Task: estimate the HSE06 result for O-form phosphorus pentoxide.
Answer: computed minimum direct band gap 7.63 eV